Computed values

Compound; Case; Theory; Remark; E_B(C 1s) (adsorbate-free surface E_vac = 0, calibrated to one experimental line) [eV]
monoclinic HfO2 with a fluorinated (001) face carrying bridging fluorine at an areal density of 7.6 nm⁻²; "C atom (bonded to 3 H and C; one of 2 alike) of intact adsorbed iPrOH, coverage = 0.95/nm2"; r2SCAN ΔSCF on r2SCAN+rVV10 geometries; "its lab check passed, but had no case like this; one of several forms of this termination; the surface is metastable, as it has a lower form"; 290.55